Computed values

Formula	Case	Functional	Remark	In 1s BE shift (initial state only) vs. mean In BE of the defect-free film [eV]	In 1s binding energy shift without final-state effects, relative to the same atom in the absence of the defect [eV]
amorphous InGaZnO4 (cooled at 270 K/ps)	In atom (bonded to 5 O; 3.05 Å from the defect) at interstitial H (charge +1; as a hydroxyl; nearest metals In at 2.7 Å, Zn at 2.8 Å, In at 2.8 Å, In at 3.1 Å and In at 3.1 Å)	r2SCAN	not checked against measurements; a learned potential made the glass; includes a lasting rearrangement of the glass; without the cell's charged background, about 0.2 eV higher per unit of positive charge; with the core hole its sign may differ	0.42	0.29